With PBEsol on HSE06 geometries, we obtain for a substitutional Fe impurity at the Si site in 4H-carborundum (P6<sub>3</sub>mc, no. 186) (4H polytype, charge +2, spin 1, on the hexagonal site of Si, about C3v symmetry, nucleus: Fe with 4 C at 1.91 Å, part of the defect and with the most spin) (remark: transition-metal guests' couplings missed their lab check; may be spin-contaminated; the orbital term is left out, and may be large) an A<sub>iso</sub>(⁵⁷Fe) of -8.84 MHz and an anisotropic ⁵⁷Fe hyperfine coupling constant b (A∥ = a + 2b) of -0.10 MHz.
With PBEsol on HSE06 geometries, we obtain for interstitial Fe in diamond cubic Si (Fd-3m) (charge +1, spin 3/2, about C3v symmetry, nucleus: Fe with 10 Si at 2.42 to 2.80 Å, part of the defect and with the most spin) (remark: transition-metal guests' couplings missed their lab check; the orbital term is left out, and may be large) an A<sub>iso</sub>(⁵⁷Fe) of -10.8 MHz and an anisotropic ⁵⁷Fe hyperfine coupling constant b (A∥ = a + 2b) of 0.66 MHz.